First-principles data

1. tetragonal Li1 Ti1 (P4/nmm, #129): DFT-r2SCAN resistivity times mean free path, ρλ (in the basal plane) 14.01 10⁻¹⁶ Ω m², resistivity times mean free path, ρλ (along c) 10.55 10⁻¹⁶ Ω m²
2. monoclinic Ba1 Cd2 O4 Rb2 (C2/m, #12), constrained to the Cs2BaCd2O4 lattice: MACE-MPA-0+D3(BJ) (machine-learned potential) lowest optical phonon at the zone centre (negative if imaginary) 48.23 cm⁻¹
3. trigonal Al2 Ga3 Sb6 Tl1 (P3m1, #156): SevenNet-0 (machine-learned potential) elastic constant C44 12.26 GPa, Poisson's ratio (Hill average) 0.357, longitudinal speed of sound in a polycrystal 3.391 km/s, transverse speed of sound in a polycrystal 1.601 km/s, elastic Debye temperature 169.7 K
4. Sn2HfS3Se3 (P3m1): HSE06+D3(BJ) electron effective mass 0.45 m_e